| formula | space group | system | method | density of states within about 0.4 eV of the Fermi level [states/eV per atom] |
|---|---|---|---|---|
| cubic HfK2O6Ta | #225 | Y-for-K substitution (Y_K), sublattice concentration 1/8 | AM05 | 0.359 |